DFT results

Formula & Symmetry & Method & Mass density [g/cc] & Decomposition energy ΔE$_d$ (compound minus competing phases) [meV/atom] & Atomisation energy per atom [eV atom⁻¹] & Density of states at the Fermi level [per eV per atom] \\
\hline
LaCu$_3$ & Cmcm, No. 63 & r²SCAN+rVV10 & 7.93 & 50 & 4.26 & 0.69 \\